{"formula": "single N-for-O substitution in an amorphous oxide with cation composition In:Ga:Zn = 1:2:1", "case": "O site, d(Ga–O) = 1.82, 1.85, 2.09 Å in the defect-free cell, EF = E_CBM, chemical potentials from ½N2 and ½O2", "xc": "DD-PBE0", "remark": "a learned potential made the glass; not checked against measurements, and a related check on crystals missed; one site in one model", "ΔEf (charge -1) [eV]": 3.04}
{"formula": "amorphous 4:1:1 indium-gallium-zinc oxide", "case": "Ga atom (with a share of the trapped electrons; neighbours O at 1.84, 1.89 and 1.97 Å; nearest metal In at 2.71 Å; 2.24 Å from the defect) at an O vacancy holding one H (charge -1; as H on metal; the missing O was bonded to 2 In and 2 Ga; nearest metals Ga at 1.8 Å, Ga at 2.2 Å, In at 2.3 Å, In at 2.3 Å and Ga at 3.4 Å)", "xc": "LAK on r²SCAN geometries", "remark": "such values missed their lab check; a learned potential made the glass; the structure isn't a minimum in HSE06; it may ionize in a larger cell; metals trap two of the electrons, and in HSE06 such forms are almost never as stable as charge +1", "⁷¹Ga C_Q [MHz]": -27.0, "quadrupolar asymmetry parameter ηQ": 0.65}
{"formula": "gallium-doped ZrO2, monoclinic P21/c polymorph, 12.5% cation-site substitution, 3.12% of O sites vacant as compensation", "case": "fully relaxed, single Zr28Ga4O62 SQS", "xc": "r²SCAN+rVV10", "effective coordination number of gallium": 5.5, "mean bond length around Ga [Å]": 1.994, "effective coordination number of zirconium": 6.5, "mean bond length around Zr [Å]": 2.131, "effective coordination number of oxygen": 3.3, "mean bond length around O [Å]": 2.113}
{"formula": "wurtzite GaN", "sg": "P63mc, no. 186", "case": "substitutional Fe on the Ga site complexed with H in an interstitial position, charge +1, spin 5/2, about C3v symmetry, nucleus: Ga with 4 N at 1.94 to 1.95 Å, 3.32 Å from the atom with the most spin, mean of 6 alike", "xc": "PBEsol on HSE06 geometries", "⁶⁹Ga quadrupole coupling constant [MHz]": 4.41, "spin density integrated over the atom's Voronoi cell [electrons]": 0.016}
{"formula": "bare TiN(100)", "case": "reaction [C4H9O3P]H* + RuCp2 → [C4H9O3P]Ru(C5H5)* + CpH (RuCp2 = bis(cyclopentadienyl)ruthenium) at a full inhibitor layer of butylphosphonic acid (bound by BuPO3H2 → PC4H10O3* + ½ H2; 5.6 per nm²), less one molecule per cell,, 1.78 nm² cell, gas at 10 Pa", "xc": "transition-state theory on rev-vdW-DF2//r²SCAN+rVV10", "remark": "not checked against measurements; with estimated vibrations", "Arrhenius activation energy Ea with the adsorbed state as initial state, T = 250 °C [eV]": 2.77, "log10 of the first-order rate constant for reaction of the adsorbed species, in s⁻¹, at 250 °C": -13.9, "log10 of the reactive uptake coefficient at 250 °C": -27.3}
{"formula": "Si(100)-(2×1), with one H on each dimer atom", "case": "reaction Si-H* + Hf(MeCp)2Me(OMe) → Si-OMe* + HfH(MeCp)2Me (Hf(MeCp)2Me(OMe) = methoxo(methyl)bis(methylcyclopentadienyl)hafnium), 1.18 nm² cell", "xc": "optB88-vdW//r²SCAN+rVV10", "remark": "not checked against measurements", "ΔE, separated reactants → separated products [eV]": 0.66}
{"formula": "the reaction Al(N(CH3)2)3* → Al(N(CH3)2)2* + N(CH3)2* on Al-terminated Al3Ti(110)", "xc": "harmonic transition-state theory on r²SCAN+rVV10//rev-vdW-DF2", "remark": "the same calculation in rev-vdW-DF2 missed its lab check on barriers; the saddle has no imaginary mode on a rigid slab; the barrier may be too low, as DFT didn't follow the whole path", "lg(k_fwd/s⁻¹) at 200 °C": 4.8, "lg(k_fwd/s⁻¹) at 300 °C": 6.3, "lg(k_fwd/s⁻¹) at 400 °C": 7.3, "log10(k_rev/s⁻¹) at 300 °C, per site at unit coverages": 2.1, "base-10 logarithm of the reactive sticking coefficient at 300 °C": 0.0}
{"formula": "Cl-doped amorphous In-Ga-O (one Cl_O, In:Ga = 1:1)", "case": "oxygen position formerly bound to one gallium (1.83 Å) and two indium atoms (2.09, 2.10 Å)", "xc": "HSE06 hybrid DFT", "remark": "a learned potential made the glass; not checked against measurements; one site in one model", "O vacancy filling energy relative to ½Cl2 (q = 0 empty, q = +1 filled, EF at the CBM, negative if exothermic) [eV]": -1.73, "O vacancy filling energy relative to ½Cl2 (q = +2 empty, q = +1 filled, EF at the CBM, negative if exothermic) [eV]": -1.11}
{"formula": "β-Si3N4", "case": "substitutional C on the Si site complexed with a N monovacancy, C1 geometry, q = -2", "xc": "r2SCAN meta-GGA", "remark": "further local modes may be missing", "mean separation of the defect's carbon atom from 2 neighbouring nitrogen atoms [Å]": 1.469, "net μ_spin [μB]": 1}
{"formula": "clean Mo(110) surface", "case": "reaction FC6H4NH2 → C6H5FN* + H* (by C-H scission), 1.12 nm² of surface per supercell", "xc": "r²SCAN+rVV10", "dTS(C–H) of the bond cleaved in the reaction [Å]": 1.64, "minimum possible magnitude of the transition state's imaginary frequency [1/cm]": 1167}
{"formula": "amorphous InZnO_x (In/Zn = 1/2)", "case": "In atom (bonded to 5 O; 3.99 Å from the defect) at an O vacancy holding two H (charge 0; as two H on metals; the missing O was bonded to 4 In; nearest metals In at 2.3 Å, In at 2.6 Å, In at 2.6 Å, In at 2.8 Å and Zn at 3.0 Å)", "xc": "LAK on r²SCAN geometries", "remark": "such values missed their lab check, which had only other elements; a learned potential made the glass", "indium-115 quadrupolar coupling C_Q [MHz]": 225}
{"formula": "Rb2SbBr6", "sg": "Fm-3m, no. 225", "case": "structure optimized with r2SCAN", "xc": "HSE06 + Boltzmann transport with a constant mean free path", "remark": "not checked against measurements; without dispersion, so weakly bound layers or chains may lie too far apart", "three-axis average of the transverse orbital MR at a field-mean free path product of 100 T nm [%]": 0.23, "three-axis average of the transverse orbital MR at a field-mean free path product of 1000 T nm [%]": 15, "longitudinal orbital MR ratio [ρ(B) − ρ(0)]/ρ(0) at Bℓ = 100 T nm, three-axis mean [%]": 0.41, "longitudinal orbital MR ratio [ρ(B) − ρ(0)]/ρ(0) at Bℓ = 1000 T nm, three-axis mean [%]": 19}